{"compound": "LuY2Tc", "space_group": "Pnma, orthorhombic", "method": "r2SCAN meta-GGA", "calculated density [g/cc]": 7.14, "decomposition energy (negative if stable) [meV atom⁻¹]": 42, "cohesive energy [eV per atom]": 4.78, "density of states at the Fermi level [per eV per atom]": 0.82}
{"compound": "LiBH4", "space_group": "F-43m, cubic", "method": "rev-vdW-DF2", "calculated density [g/cc]": 0.73, "decomposition energy (negative if stable) [meV atom⁻¹]": 63, "experiment": "LiBH4 (orthorhombic, Pnma): density = 0.66 g/cm³"}
{"compound": "CaNb2O6", "space_group": "Pbcn, orthorhombic", "method": "r2SCAN meta-GGA", "calculated density [g/cc]": 4.72, "decomposition energy (negative if stable) [meV atom⁻¹]": -34, "cohesive energy [eV per atom]": 6.68, "experiment": "density = 4.72 g/cm³"}
{"compound": "K4ZnO2S", "space_group": "Cmmm, orthorhombic", "method": "r2SCAN meta-GGA", "calculated density [g/cc]": 2.52, "decomposition energy (negative if stable) [meV atom⁻¹]": 58, "cohesive energy [eV per atom]": 3.03}
{"compound": "LiCu2VS4", "space_group": "P-42m, tetragonal", "method": "r2SCAN meta-GGA", "calculated density [g/cc]": 3.13, "decomposition energy (negative if stable) [meV atom⁻¹]": 13, "cohesive energy [eV per atom]": 4.12}
{"compound": "Nd3Bi7", "space_group": "Cmmm, orthorhombic", "method": "r²SCAN+rVV10", "calculated density [g/cc]": 10.27, "decomposition energy (negative if stable) [meV atom⁻¹]": 75, "density of states at the Fermi level [per eV per atom]": 0.57}
{"compound": "La2MgNi2", "space_group": "P4/mbm", "method": "r2SCAN meta-GGA", "calculated density [g/cc]": 6.15, "decomposition energy (negative if stable) [meV atom⁻¹]": -6, "cohesive energy [eV per atom]": 4.02, "density of states at the Fermi level [per eV per atom]": 0.70}
{"compound": "KBaBiSb2", "space_group": "Imm2", "method": "r²SCAN+rVV10", "calculated density [g/cc]": 5.82, "decomposition energy (negative if stable) [meV atom⁻¹]": 29, "cohesive energy [eV per atom]": 2.98, "density of states at the Fermi level [per eV per atom]": 0.39}